formula & symmetry & theory & magnetic polarization (J = μ_0M) from r2SCAN [T] \\
\hline
BiFe$_{2}$O$_{5}$Rb & P4/mmm & r2SCAN meta-GGA & 0.00 \\
LiNbO3-type FeInO$_{3}$ & R3c & r2SCAN meta-GGA & 0.00 \\
CrF$_{6}$K$_{2}$Li & P4/mmm & r2SCAN meta-GGA & 0.00 \\
half-Heusler MnNiSb & - & r2SCAN meta-GGA & 0.92 \\